[B1WC] Zn3AsBr3 (#6): calculated band gap = 2.10 eV
[HSE06] HfZr2C3 (#156): calculated band gap = 0.89 eV
[PBEsol] BaPdCuAl (#160): calculated band gap = 0.00 eV
[LDA] HfScTi2P2 (P4mm): calculated band gap = 0.00 eV